Simulation summary

low-density a-InGaZnO₄ model with ρ = 5.24 g·cm⁻³, O atom (neighbours Ga at 1.84 Å (which has 4 O), Zn at 1.90 Å (4 O), In at 2.09 Å (5 O); 3.32 Å from the defect) at an O vacancy holding one H (charge -1; as H on metal; the missing O was bonded to 1 In, 1 Ga and 1 Zn; nearest metals Zn at 1.5 Å, Ga at 1.9 Å, In at 2.2 Å, Zn at 2.7 Å and In at 3.1 Å) by r2SCAN (remark: such values missed their lab check; a learned potential made the glass; metals trap two of the electrons, and in HSE06 such forms are almost never as stable as charge +1) -> ¹⁷O quadrupolar coupling constant C_Q 4.86 MHz, ηQ 0.21